At the HSE06 ΔSCF on r2SCAN+rVV10 geometries level, a surface Ti atom (bonded to 4 O, and to S of the adsorbate; 1.5 Å below the adsorbate-free surface's top heavy atom) beside the adsorbed product of the step OH* + H2S → SH* + H2O on TiO₂(001) (anatase, hydroxylated, terminal OH at 4.7 nm⁻²) (areal coverage of 0.78 per square nanometer) (remark: its lab check passed, but had no case like this; the real surface's full reconstruction is left out; its calibration, in a metal, may not carry over; the product may have lower forms; less sure for a transition metal in a compound) shows a core-level Ti 2p3/2 binding energy (from the vacuum level of the adsorbate-free surface, calibrated to one measured line) of 463.16 eV.